First-principles data

| formula | space group | case | functional | remark | electronic density of states near the Fermi level (within about 0.4 eV) [states/eV per atom] |
|---|---|---|---|---|---|
| Ca2Au3Bi | P6/mmm | Zr substituting for Ca (next to 12 Au and 2 Ca), 1 in 12 | TM | doubtful | 0.364 |
| cubic LaHg<sub>2</sub>Tl | Fm-3m | La<sub>Hg</sub><sup>×</sup> defect, 32-atom cell | DFT-PBEsol | - | 0.523 |